Computed values

According to PBE+D4, ordered Rb0.5Li0.5Se (P63/mmc, No. 194) has a CBM effective mass of 0.63 m_e. According to DFT (PBEsol), TiSnO4 (Pnc2, No. 30) (uniaxial strain ∥ [010]: -1.6%) has a CBM effective mass of 0.97 m_e. At the optB88-vdW level, B4N3P (Cm, No. 8) ((001) in-plane biaxial strain of +0.75%) shows a CBM effective mass of 0.45 m_e. At the PBEsol+D3(BJ) level, Al4PAs3 (Pmm2) (-0.8% biaxial strain in the (001) plane) shows a CBM effective mass of 0.29 m_e. At the DFT (PBE) level, wurtzite AlN (-4.5% [11-20] uniaxial strain, lateral dimensions fixed) shows a CBM effective mass of 0.31 m_e. At the DFT (PBEsol) level, Zn6S2Se3Te (Cm, No. 8) (uniaxial strain ∥ [010]: -2.4%) shows a CBM effective mass of 0.11 m_e. At the DFT-LDA level, InGa3N4 (Cm) (+1% biaxial strain in the (100) plane) shows a CBM effective mass of 0.10 m_e. At the rev-vdW-DF2 level, B2NP (Pmm2, No. 25) shows a CBM effective mass of 0.65 m_e. According to DFT (PBEsol), spinel MgRh2O4 (uniaxial strain ∥ [001]: -1%) (remark: doubtful) has a CBM effective mass of 0.57 m_e. At the DFT-LDA level, Sn4S7Se (R3m) shows a CBM effective mass of 0.37 m_e. At the r2SCAN meta-GGA level, Na3BN2 (P21/c, No. 14) ((100) biaxial strain, ε_∥ = +1.6%, ε_⊥ = 0) shows a CBM effective mass of 0.46 m_e. At the DFT (PBEsol) level, Zn2Al2O5 (P63/mmc, No. 194) ((10-10) in-plane biaxial strain of -1%) shows a CBM effective mass of 0.30 m_e. According to r2SCAN meta-GGA, PbZnSeTe (R3m, No. 160) has a CBM effective mass of 0.23 m_e. According to DFT (PBEsol), CaPbHf2O6 (P4mm, No. 99) has a CBM effective mass of 0.49 m_e. At the DFT (PBEsol) level, ordered Sn0.5Si0.5C (P3m1, No. 156) (uniaxial strain ∥ [1-100]: +3%) shows a CBM effective mass of 0.39 m_e. According to rev-vdW-DF2, Ge4SSe3 (Pm) (-1% uniaxial strain along [010]) has a CBM effective mass of 0.25 m_e.